Q: What does r2SCAN on HSE06 geometries give for interstitial H complexed with interstitial O in zinc blende GeSi (ordered alloy, charge state 0, S = 1/2, approximately Cs symmetry) (remark: this charge is never the stable one)?
A: The total net spin on germanium atoms is 0.66 electrons, the total net spin on hydrogen atoms is 0.01 electrons, the total net spin on oxygen atoms is 0.05 electrons and the total net spin on silicon atoms is 0.29 electrons.

Q: What does DD-PBE0 on HSE06 geometries give for a substitutional Ge impurity complexed with a substitutional Zn impurity in Si (q = +1, S = 3/2, approximately C_3v symmetry) (remark: the ground state is unsure; probably depends on the cell's size; sensitive to the k-mesh)?
A: The total net spin on germanium atoms is 0.22 electrons, the total net spin on silicon atoms is 2.49 electrons and the total net spin on zinc atoms is 0.29 electrons.